Computed values

Crystal, System, Theory, Remark, Result
otherwise hydrogen-covered silicon (001)-(2×1) surface, "reaction AsH2C(CH3)3(g) → AsHC(CH3)3* + H* (dissociative adsorption) at the two atoms of one dimer (bare Si and bare Si), 2.36 nm² surface cell", r²SCAN+rVV10, not checked against measurements, "adsorption energy before reaction (negative if bound) -1.28 eV; energy of reaction, from isolated reactants to product -2.75 eV"
clean (111) surface of rhodium, "surface Rh atom (bonded to H and 9 Rh, and to Si of the adsorbate; 0.2 Å above the adsorbate-free surface's top heavy atom) beside reacted SiH(NMe2)3 (split into C6H18N3Si (on Rh) and H (on Rh)), surface concentration Γ = 1.01 nm⁻²", r²SCAN ΔSCF on r²SCAN+rVV10 geometries, "its lab check passed, but had no case like this; other products may be lower", Fermi-referenced Rh 3d5/2 XPS binding energy calibrated to a single measured peak 307.12 eV; Rh 3d5/2 BE shift from the substrate signal -0.10 eV; initial-state component of the Rh 3d5/2 binding energy shift with respect to the substrate line -0.41 eV; final-state relaxation term in BE(Rh 3d5/2) − BE(substrate Rh 3d5/2) 0.31 eV